crystal  system  method  remark  mean length of the bonds involved in the stretch [Å]
OH-terminated amorphous SiO2 (4.1 OH nm⁻²)  band of the O-H stretch of hydrogen-bonded OH bonded to Si (the lower in wavenumber of 2 such; one mode per cell) at the reacting site before the step O-H* + SiMe3(OMe) → O-SiMe2(OMe)* + CH4, 1.5 nm² cell  rev-vdW-DF2  one small patch, and a learned potential made the glass  0.986
otherwise H-passivated (111) surface of Si  band of the Si-H stretch of SiH bonded to three Si (2 modes per cell) at the reacting site after the step SiHCl3(g) → SiHCl2* + Cl* (at two neighbouring top atoms (bare Si and bare Si)), 1.2 nm² cell  PBEsol  the product may have lower forms  1.504